## Ta2Co3Sn in P63/mmc, (10-10) surface, 4.3 Å film
HSE06 results
remark: doubtful: it includes the strain energy of another functional's geometry
surface formation energy: 2.83 J m⁻²

## Be2HgZnTe4 in P3m1, (11-20) surface, 6.3 Å film
r2SCAN results
surface formation energy: 0.20 J m⁻²

## CuGa3La in I4mm, tetragonal, (100) facet, 4.2 Å film
PBEsol results
surface formation energy: 1.22 J m⁻²

## TiPd4 in I4/m, (110) surface, 8.7 Å film
r2SCAN+SOC results
surface formation energy: 1.76 J m⁻²

## Y2C in P-3m1, (11-20) surface, 7.1 Å film
r2SCAN+SOC results
remark: doubtful: it includes the strain energy of another functional's geometry
surface formation energy: 1.18 J m⁻²

## Fe3Ga2 in R-3m, rhombohedral, (10-11) facet, 13.5 Å film
HSE06 results
remark: doubtful: it includes the strain energy of another functional's geometry
surface formation energy: 1.25 J m⁻²

## AuSbSn in P213, cubic, (001) facet, 13.3 Å film
WC results
remark: doubtful: it includes the strain energy of another functional's geometry
surface formation energy: 0.58 J m⁻²

## IrRu in I41/amd, tetragonal, (110) facet, 6.7 Å film
PET-MAD-S 1.6 (machine-learned potential) results
surface formation energy: 3.09 J m⁻²

## Pb7Se6Te in C2/m, monoclinic, (100) facet, 13.6 Å film
LDA results
remark: doubtful: it includes the strain energy of another functional's geometry
surface formation energy: 0.46 J m⁻²

## OV in P4/nmm, tetragonal, (100) facet, 9.8 Å film
r2SCAN-L results
remark: doubtful: it includes the strain energy of another functional's geometry
surface formation energy: 0.68 J m⁻²

## Al4Cu2Fe in R-3m, rhombohedral, (0001) facet, 13.2 Å film
SevenNet-0 (machine-learned potential) results
surface formation energy: 0.99 J m⁻²

## AuPd4Zn5 in P4/mmm, tetragonal, (110) facet, 4.1 Å film
r2SCAN+rVV10+SOC results
remark: doubtful: it includes the strain energy of another functional's geometry
surface formation energy: 1.65 J m⁻²

## FePt3 in P63/mmc, hexagonal, (10-11) facet, 9.7 Å film
MACE-MPA-0 (machine-learned potential) results
surface formation energy: 1.91 J m⁻²

## In3Ir in Pnma, orthorhombic, (110) facet, 11.1 Å film
vdW-DF-C09 results
remark: doubtful: it includes the strain energy of another functional's geometry
surface formation energy: 1.15 J m⁻²

## PdTa8 in I4/mmm, tetragonal, (100) facet, 14.4 Å film
HISS results
remark: doubtful: it includes the strain energy of another functional's geometry
surface formation energy: 3.51 J m⁻²

## Ta2CN in P-6m2, (11-20) surface, 8.9 Å film
PBEsol results
surface formation energy: 3.12 J m⁻²

## GaLa2N3 in C2/c, monoclinic, (001) facet, 17.8 Å film
HSE06 results
surface formation energy: 1.31 J m⁻²

## Ca3Al2O6 in I4/mmm, (101) surface, 10.8 Å film
r2SCAN results
surface formation energy: 1.06 J m⁻²

## BaCoO3 in Cmcm, orthorhombic, (100) facet, 5.7 Å film
PET-OMat-S (machine-learned potential) results
surface formation energy: 0.54 J m⁻²

## GaIn8Pt3 in Pm-3m, cubic, (111) facet, 11.1 Å film
MACE-MPA-0 (machine-learned potential) results
surface formation energy: 0.57 J m⁻²

## Ta3VW4 in P4/mmm, tetragonal, (110) facet, 11.2 Å film
PET-OMAD-S (machine-learned potential) results
surface formation energy: 3.05 J m⁻²

## AlMn2Ti in Fm-3m, cubic, (110) facet, 10.4 Å film
vdW-DF-cx results
remark: doubtful: it includes the strain energy of another functional's geometry
surface formation energy: 2.72 J m⁻²

## Ag2Au3Zn2 in C2/m, monoclinic, (001) facet, 12.6 Å film
r2SCAN results
surface formation energy: 1.18 J m⁻²

## AgBr3 in R-3m, rhombohedral, (11-20) facet, 8.4 Å film
SCAN+rVV10 results
remark: doubtful: it includes the strain energy of another functional's geometry
surface formation energy: 0.15 J m⁻²